DFT results

With MACE-MPA-0+D3(BJ) (machine-learned potential), we obtain for Zn4SSe2Te in P-4m2 a cell volume per atom of 23.3 Å^3/atom.
With optPBE-vdW, we obtain for SnTaZrTe6 in Cm a cell volume per atom of 32.0 Å^3/atom.